DFT results

At the r2SCAN+rVV10 level, a coherently strained Ni monolayer on Ru(0001) (remark: the program warned about an electronic state; the added element's arrangement is assumed) shows a work function of 4.6 eV.
At the DD-PBE0 + transition-state theory with r2SCAN prefactors level, interstitial hydrogen in amorphous indium gallium zinc oxide (In:Ga:Zn = 2:3:1) (174-atom sample no. 5) (remark: a learned potential made the glass; the activation energy is too high, to judge by measurements) shows a log10 of the defect's diffusivity in cm²/s (charge +1, at 100 °C) of -22.4, a log10 of the defect's diffusivity in cm²/s (charge +1, at 200 °C) of -17.9, a log10 of the defect's diffusivity in cm²/s (charge +1, at 300 °C) of -15.0 and a log10 of the defect's diffusivity in cm²/s (charge +1, at 400 °C) of -12.9.
According to PBEsol ΔSCF on r2SCAN+rVV10 geometries, a surface O atom (bonded to 2 Hf; 3.5 Å below the adsorbate-free surface's top heavy atom) beside reacted InMe3 (split into C2H6In (on F) and CH3 (on Hf)) on surface-fluorinated (-111)-oriented monoclinic HfO₂ (fluorine areal density 18.3 nm⁻²) (coverage 0.76 per nm²) (remark: its lab check passed, but had no case like this; the surface is metastable, as it has a lower form; other products may be lower) has a core-level O 1s binding energy (from the vacuum level of the adsorbate-free surface, calibrated to one measured line) of 536.86 eV and a core-level O 1s binding-energy shift (relative to the substrate's own line) of -0.97 eV.
At the rev-vdW-DF2 level, an ordered monolayer of the sulfonic acid C18H38O3S (R-SO3H → RSO3* + ½ H2, R = octadecyl) on bare Co(0001) (3.81 molecules per nm², 1 per cell) (remark: this kind of calculation missed its lab check; such tilts were far too large) shows a tilt of the tails from the surface normal of 52 degrees.